First-principles data

At the r2SCAN+rVV10 level, FrCaBiCl6 (P312) shows a mean Bader charge (Fr) of 0.91 e, a mean Bader charge (Ca) of 1.60 e, a mean Bader charge (Bi) of 1.77 e and a mean Bader charge (Cl) of -0.71 e.
According to r2SCAN+rVV10, AcCr4Se8 (R-3m, No. 166) has a mean Bader charge (Cr) of 1.25 e, a mean Bader charge (Ac) of 2.07 e and a mean Bader charge (Se) of -0.88 e.
According to r²SCAN, MgPdPt3 (P21/m, No. 11) has a mean Bader charge (Mg) of 1.64 e, a mean Bader charge (Pd) of -0.25 e and a mean Bader charge (Pt) of -0.46 e.
According to r2SCAN+rVV10, Re4O9Cl8 (P-1, No. 2) has a mean Bader charge (Re) of 2.63 e, a mean Bader charge (O) of -0.79 e and a mean Bader charge (Cl) of -0.43 e.
At the r²SCAN level, Ni3Zn2Ga2 (R-3m, No. 166) shows a mean Bader charge (Ni) of -0.38 e, a mean Bader charge (Zn) of 0.26 e and a mean Bader charge (Ga) of 0.31 e.
At the r²SCAN level, WNi5Zn4 (P4/mmm, No. 123) shows a mean Bader charge (W) of 0.50 e, a mean Bader charge (Ni) of -0.28 e and a mean Bader charge (Zn) of 0.22 e.
According to r2SCAN+U, Li2Mg2MnFe(PO4)4 (P1, No. 1) has a mean Bader charge (Li) of 0.91 e, a mean Bader charge (Mg) of 1.78 e, a mean Bader charge (Mn) of 1.93 e, a mean Bader charge (Fe) of 2.02 e, a mean Bader charge (P) of 3.87 e and a mean Bader charge (O) of -1.55 e.
According to r2SCAN+rVV10, C4H8Cl3NO (Cc) has a mean Bader charge (C) of 0.63 e, a mean Bader charge (H) of 0.08 e, a mean Bader charge (O) of -1.25 e, a mean Bader charge (N) of -1.31 e and a mean Bader charge (Cl) of -0.19 e.
At the r²SCAN level, Mg3Cu8Zn (R3m) shows a mean Bader charge (Mg) of 1.57 e, a mean Bader charge (Cu) of -0.59 e and a mean Bader charge (Zn) of 0.03 e.
According to r²SCAN, Ba3Au2In9 (Immm, No. 71) has a mean Bader charge (Ba) of 1.20 e, a mean Bader charge (Au) of -0.94 e and a mean Bader charge (In) of -0.19 e.
According to r2SCAN+rVV10, Cs3(O2)2 (Fdd2, No. 43) has a mean Bader charge (Cs) of 0.84 e and a mean Bader charge (O) of -0.63 e.
According to r²SCAN, Zr6Fe2Zn (Immm, No. 71) has a mean Bader charge (Zr) of 0.87 e, a mean Bader charge (Fe) of -1.92 e and a mean Bader charge (Zn) of -1.38 e.